DFT results

r²SCAN ΔSCF on r²SCAN+rVV10 geometries predicts that a surface Mo atom (bonded to H and 10 Mo, and to C of the adsorbate; level with the adsorbate-free surface's top heavy atom; one of 2 alike) beside the adsorbed product of the step Pt(MeCp)Me3 → Pt(MeCp)Me2* + Me* on uncovered (110) face of molybdenum (surface concentration Γ = 0.89 nm⁻²) (remark: its lab check passed, but had no case like this; the product may have lower forms) has a Mo 3d5/2 core-level binding energy relative to EF (calibrated against one experimental peak) of 227.77 eV, a XPS chemical shift of Mo 3d5/2 from the substrate component of -0.13 eV, an initial-state contribution to the Mo 3d5/2 core-level shift relative to the substrate peak of -0.02 eV and a final-state component of the Mo 3d5/2 CLS (referenced to the substrate line) of -0.11 eV.